a cluster of 3 Pt atoms on the bare RuO2(110) surface (adsorption only, no surface reaction) was studied in GGA-PBEsol (remark: the same calculation in r2SCAN+rVV10 missed its lab check; the slab's magnetism may be an artefact), where its relative energy of the upright or heaped isomer with respect to the flat-lying isomer equals 0.33 eV. Sn on Ga's site with added F near the interface of amorphous Al2O3 on amorphous InGaZnO4 (6.9 Å into the amorphous InGaZnO4 from interface 1) was studied in HSE (remark: one site in one model; includes a wider rearrangement of the stack; not checked against measurements), where its F binding energy relative to interstitial F 6.3 Å into a-InGaZnO4, positive if bound, E_F at the VBM of a-InGaZnO4 equals 0.23 eV and its binding energy (positive if bound) relative to interstitial F 6.3 Å into the amorphous InGaZnO4, Fermi level at mid-gap of amorphous InGaZnO4 equals 0.23 eV. an extra Co atom in amorphous Na2Si2O5 (charge +2, mean over cells) was studied in r²SCAN+rVV10 on r²SCAN geometries (remark: not checked against measurements; a learned potential made the glass; a lower path may be missing), where its ΔE‡ for 10 Å migration from the lowest-energy site equals 2.05 eV. dissociation of adsorbed SiH3CH3 into SiH2CH3* and H* on the Co/Si-terminated (100) surface of CoSi at a Cp precoverage of 1.9 nm⁻² (surface cell area 1.56 nm²) was studied in harmonic transition-state theory on rev-vdW-DF2 (remark: this method missed its lab check on clean surfaces' barriers; it may split as it lands), where its log₁₀ of the forward rate constant k_f (s⁻¹) at 200 °C equals 11.9, its log₁₀ of the forward rate constant k_f (s⁻¹) at 300 °C equals 12.1 and its log₁₀ of the forward rate constant k_f (s⁻¹) at 400 °C equals 12.2. Within ωB97M-V//ωB97X-D3(BJ), the gas-phase dissociation Fe(dmbd)(CO)3⁺ → Fe(CO)3⁺ + dmbd (dmbd: 2,3-dimethylbutadiene) (remark: not checked against measurements; far from the other functionals; the double hybrid and the other functionals disagree) is found to have a ΔE_diss(0 K) of 1.99 eV. Cr replacing B (Cr_B) in cubic BAs (F-43m) (total magnetic moment 3 μB for q = 0 and 4 μB for q = -1) was studied in DD-r²SCAN (remark: such barriers missed their lab check, and real ones can be far lower), where its non-radiative electron-capture barrier by Marcus theory, starting from charge state 0 equals 0.42 eV and its ΔE_b for h⁺ capture (Marcus), initial charge state -1 equals 1.65 eV. Si on Y's site in cubic Y2O3 (Ia-3) (charge 0, spin 1/2, on the Y site with 6 O at a mean 2.28 Å, about C1 symmetry, nucleus: O with 4 Y at 2.21 to 2.30 Å, 4.17 Å from the atom with the most spin) was studied in DD-PBE0 on HSE06 geometries (remark: this charge is never the stable one), where its Fermi contact hyperfine coupling a_iso of ¹⁷O equals -14.1 MHz, its anisotropic ¹⁷O hyperfine coupling constant b (A∥ = a + 2b) equals -2.57 MHz and its Voronoi atomic spin population ρ equals 0.059 electrons. Mg_Hf at the 180° domain wall on (010) in polar orthorhombic HfO2 (space group Pca2_1) (defect of charge -2 at (0, 0, 0) in paraelectric parent coordinates, one per 53 Å² of wall, tetragonal pattern unreversed, polar layers unshifted, oxygen staying within its cation tetrahedron as the wall advances) was studied in r²SCAN+rVV10 (remark: not checked against measurements; uncorrected for its images' field, which can attract the wall), where its ΔE‡ of the domain-wall step through the defect, easier direction equals 0.166 eV, its barrier to the wall stepping through the defect in the less favorable direction equals 0.371 eV, its overall activation energy for the domain wall to cross the defect, easier direction equals 0.467 eV and its overall migration barrier of the domain wall past the defect in the harder direction equals 0.480 eV. the reaction 3 WOF4(g) + 3/4 (CH3)3CNH2(g) → W(s) + 2 WF6(g) + 3 CO(g) + 33/8 H2(g) + 3/8 N2(g) was studied in optB88-vdW//rev-vdW-DF2 (remark: this method missed its lab check, putting depositions too far uphill), where its reaction energy without zero-point or thermal corrections equals 7.58 eV, its reaction free energy at 200 °C with each gas at 1 bar equals 3.07 eV, its reaction free energy at 300 °C with each gas at 1 bar equals 2.33 eV and its reaction free energy at 400 °C with each gas at 1 bar equals 1.59 eV. Within r²SCAN on HSE06 geometries, In on Hf's site next to Ti on Hf's site in monoclinic HfO2 (P21/c) (charge 0, spin 1/2, about C1 symmetry, nucleus: O with 3 Hf at 2.14 to 2.22 Å and 1 Ti at 2.27 Å, 2.85 Å from the atom with the most spin) (remark: a lower, rearranged state exists; in a test radical the isotropic part was over 25% off the all-electron value) is found to have a Fermi contact hyperfine coupling a_iso of ¹⁷O of -3.93 MHz and an anisotropic ¹⁷O hyperfine coupling constant b (A∥ = a + 2b) of -3.59 MHz. vanadium at the [1-10] tilt Σ11 (113) symmetric coincidence-site-lattice grain boundary in FCC Cu (Γ = 1/0.85 atoms/nm²) was studied in RPBE (remark: only its sign in r2SCAN was checked against measurements), where its ΔW_sep per solute atom (Rice-Wang), solute at the most stable site of either fracture surface, negative for embrittlement equals -0.04 eV. Within r²SCAN, cubic ZnTe (F-43m) (tensile axis ∥ [100], all other σ_ij = 0) is found to have a transverse strain perpendicular to the loading direction and to [010] at 1% tensile strain of -0.4 %, a transverse strain perpendicular to the loading direction and to [010] at 2.5% tensile strain of -0.9 %, a transverse strain perpendicular to the loading direction and to [010] at 5% tensile strain of -1.6 %, a transverse strain perpendicular to the loading direction and to [010] at 7.5% tensile strain of -2.4 %, a transverse strain perpendicular to the loading direction and to [010] at 10% tensile strain of -3.0 % and a transverse strain perpendicular to the loading direction and to [010] at 12.5% tensile strain of -3.6 %. XeF2 on freestanding 1L-WS2 (molecularly adsorbed at 0.72 per nm²) was studied in r²SCAN+rVV10 (remark: not checked against measurements), where its binding energy to the surface (negative if bound) equals -0.27 eV. Within RPBE//rev-vdW-DF2, the reaction [Al(N(CH3)2)3]2(g) + 1/2 [RhCl(CO)2]2(g) → RhAl(s) + Al(N(CH3)2)2Cl(g) + 4 CH3NCH2(g) + 2 CO(g) + 2 H2(g) (remark: this method missed its lab check, putting depositions too far uphill) is found to have a reaction energy without zero-point or thermal corrections of 3.99 eV, a reaction free energy at 200 °C with each gas at 1 bar of -2.48 eV, a reaction free energy at 300 °C with each gas at 1 bar of -3.64 eV and a reaction free energy at 400 °C with each gas at 1 bar of -4.80 eV. P on Si's site with added H near the interface of SiO2 on Si(001) (model 3) (7.7 Å into the Si from interface 1) was studied in HISS (remark: one site in one model; the passivant doesn't stay bonded at the defect; its depth differs with its charge; the same calculation in HSE06 missed its lab check), where its (+2/0) charge transition level above the Si VBM equals 0.50 eV. Within DD-r²SCAN, a Hf–Hf defect pair (Hf_Si–Hf_Si) in beta-Si3N4 (energetically preferred configuration in each charge state) (remark: the supercell may bias an open shell's anisotropy; not checked against measurements) is found to have a minimum principal component of the elastic dipole tensor, charge state -1, Fermi level at the valence band maximum (positive for expansion) of 29.8 eV, a median eigenvalue of P_ij for q = -1 and E_F = E_v (positive = lattice expansion) of 41.0 eV and a maximum principal elastic dipole, charge -1, E_F − E_VBM = 0 (positive for expansion) of 57.0 eV.